Calculated properties

Within r2SCAN+rVV10, Be-alloyed rock-salt MgO containing 8 Be in place of Mg per 16 formula units (lowest arrangement found, stress-free) (remark: not checked against measurements; the rock-salt cell is probably only metastable; the rock-salt cell is far from its ideal form) is found to have an energy relative to 0.5 rock-salt MgO + 0.5 wurtzite BeO of 314.1 meV per formula unit.